Computed values

L1₁-ordered PtCu, neutral Pt_Cu defect, supercell size: 32 atoms | DFT (PBE) | density of states N(E) averaged over approximately EF ± 0.4 eV 0.597 states/eV per atom
CaCl2-type GeO2, neutral V_Ge defect, 24-atom simulation cell, -1% equibiaxial strain parallel to (100) | r2SCAN+rVV10 | net spin magnetic moment per cell 4 Bohr magnetons | max. atomic spin moment ms 0.492 Bohr magnetons
ordered Hf0.5Zr0.5S2 [P-3m1, no. 164] | PBE+D3(BJ) | calculated largest Eg near the Fermi energy 0.701 eV | calculated HOMO-LUMO gap 0.701 eV
InGa2P3(11-20) slab [P3m1, no. 156], slab thickness = 7.9 Å | HSE06@PBE | calculated E_gap 1.9 eV
Ni3Cu3Sn2 [Pmm2, no. 25] | DFT (PBEsol) | lattice constant a 4.271 Å | cell parameter along the b axis 5.339 Å | unit-cell edge length c 4.565 Å
CsKPdBr4 [Pmmm, no. 47], neutral V_K defect, supercell size: 28 atoms | DFT (r2SCAN) | net spin magnetic moment per cell 1 Bohr magnetons | max. atomic spin moment ms 0.123 Bohr magnetons
Ta3B2 [P4/mbm], neutral C interstitial, 30-atom cell | DFT (PBE) | maximum change in position of a host atom 0.291 Å
Cd6TeSSe4 [Cm, no. 8] | DFT (PBE) | directionally averaged hole effective mass (harmonic mean) 0.185 m₀ | mixing energy relative to Cd3SSe2 and Cd3TeSe2 in the Cmc21 structure 2.812 meV/atom